an O vacancy whose neighbors include 2 N in place of 2 O, near the interface of a-Al2O3 on a-InGa3Zn2O8 (0.7 Å into the a-Al2O3 from interface 1) was studied in HSE06 hybrid DFT (remark: one site in one model; the glass itself may hold the carrier; a lower electronic state wasn't relaxed; the defect moves or rebonds away from this site; includes a wider rearrangement of the stack; an unsure charge correction; this method missed its lab check), where its defect level (+6/+4) above EV of a-InGa3Zn2O8 equals 0.54 eV. Within HISS, Zn_Hf near the a-HfO2/a-InGa3Zn2O8 interface (7-coordinated site (all O) in amorphous HfO2, 5.6 Å away from interface 2) (remark: one site in one model; a metastable level in HSE06; the glass itself may hold the carrier; includes a wider rearrangement of the stack; involves a charge at which the stack's own anions bond to each other; not converged with the cell's size; the same calculation in HSE06 missed its lab check) is found to have a defect level (+1/0) above EV of a-InGa3Zn2O8 of 0.81 eV.